Simulation summary

clean (100)-oriented TiN surface, reaction [C4H3S]* + Mo(CO)6 → [C4H3S]Mo(CO)5* + CO at a full inhibitor layer of thiophene (bound by thiophene → C4H3S* + ½ H2; 3.9 per nm²), 1.78 nm² surface unit cell, gas-phase pressure of 10 Pa
functional: transition-state theory on r2SCAN+rVV10
remark: not checked against measurements; its electronic state is in doubt; other bonds change too; with estimated vibrations
log₁₀ of the net reaction rate per surface site (s⁻¹) at 150 °C, side reactions ignored: -9.3
log₁₀ of the net reaction rate per surface site (s⁻¹) at 250 °C, side reactions ignored: -7.9
log₁₀ of the net reaction rate per surface site (s⁻¹) at 350 °C, side reactions ignored: -6.9

amorphous HfO2 surface with an OH density of 6.7 nm⁻², reaction O-H* + Si2H6 → O-SiH3* + SiH4, 1.19 nm² supercell
functional: HSE06-D3(BJ)//r2SCAN+rVV10
remark: not checked against measurements; one patch of a glass that a learned potential made
E(adsorbed products) − E(separated reactants): -1.60 eV
reaction energy from the separated reactants to the separated products: -1.06 eV
by-product desorption energy: 0.54 eV

pristine W(110), reaction [C6H5N]H* + Hf(OiPr)4 → [C6H5N]Hf(OiPr)3* + iPrOH (Hf(OiPr)4 = tetraisopropoxohafnium) at a full inhibitor layer of aniline (bound by aniline → C6H6N* + ½ H2; 2.7 per nm²), 1.48 nm² supercell
functional: r2SCAN+rVV10
remark: an unconfirmed saddle
q_Bader of the reacting N atom at the transition state: -1.37 e
q_Bader of the reacting H atom at the transition state: 0.55 e
q_Bader of the reacting Hf atom at the transition state: 2.63 e
q_Bader of the reacting O atom at the transition state: -1.23 e

amorphous SiO2 with 4.1 OH per nm², carrying the product of O-H* + Ru(cymene)(chd) → O-Ru(cymene)(chd·H)*, reaction Ru(cymene)(chd·H)* + H2 → Ru(chd·H)(H2)* + cymene (with further changes of bonds), 1.45 nm² cell
functional: HSE06-D3(BJ)//r2SCAN+rVV10
remark: not checked against measurements; one patch of a glass that a learned potential made; other bonds change too; the precursor's own reaction is doubtful; the slab has a lower form
E(adsorbed products) − E(separated reactants): 0.61 eV
reaction energy from the separated reactants to the separated products: 1.69 eV
by-product desorption energy: 1.08 eV